{"formula": "Cu₃MnSe₂S₂", "sg": "Cmm2, No. 35", "case": "at 300 kelvin", "xc": "r2SCAN", "phonon frequency below which 50% of the heat is carried for a grain size of 100 nm [cm⁻¹]": 44, "phonon frequency below which 90% of the heat is carried for a grain size of 100 nm [cm⁻¹]": 77}
{"formula": "clinopyroxene cobalt metagermanate", "case": "at 600 kelvin", "xc": "r2SCAN+U", "phonon frequency below which 50% of the heat is carried for a grain size of 100 nm [cm⁻¹]": 80, "phonon frequency below which 90% of the heat is carried for a grain size of 100 nm [cm⁻¹]": 223}
{"formula": "Mg₆HfS₈", "sg": "Fm3̄m, No. 225", "case": "at 300 kelvin", "xc": "r2SCAN", "phonon frequency below which 50% of the heat is carried for a grain size of 100 nm [cm⁻¹]": 117, "phonon frequency below which 90% of the heat is carried for a grain size of 100 nm [cm⁻¹]": 253}
{"formula": "NbIrSn", "sg": "F4̄3m, No. 216", "case": "at 300 kelvin", "xc": "r2SCAN", "phonon frequency below which 50% of the heat is carried for a grain size of 100 nm [cm⁻¹]": 91, "phonon frequency below which 90% of the heat is carried for a grain size of 100 nm [cm⁻¹]": 186}
{"formula": "SrLaCoO4", "sg": "I4mm", "case": "at 600 K", "xc": "r2SCAN+U", "phonon frequency below which 50% of the heat is carried for a grain size of 100 nm [cm⁻¹]": 92, "phonon frequency below which 90% of the heat is carried for a grain size of 100 nm [cm⁻¹]": 375}
{"formula": "ScGeMoO₆", "sg": "P4₂nm, No. 102", "case": "at 600 kelvin", "xc": "r2SCAN+U", "phonon frequency below which 50% of the heat is carried for a grain size of 100 nm [cm⁻¹]": 115, "phonon frequency below which 90% of the heat is carried for a grain size of 100 nm [cm⁻¹]": 293}
{"formula": "Sr₃Ga₄O₉", "sg": "P1̄, No. 2", "case": "at 300 kelvin", "xc": "r2SCAN", "phonon frequency below which 50% of the heat is carried for a grain size of 100 nm [cm⁻¹]": 50, "phonon frequency below which 90% of the heat is carried for a grain size of 100 nm [cm⁻¹]": 186}
{"formula": "La₃In₂Ga₃O₁₂", "sg": "Ia3̄d, No. 230", "case": "at 300 kelvin", "xc": "r2SCAN", "phonon frequency below which 50% of the heat is carried for a grain size of 100 nm [cm⁻¹]": 62, "phonon frequency below which 90% of the heat is carried for a grain size of 100 nm [cm⁻¹]": 164}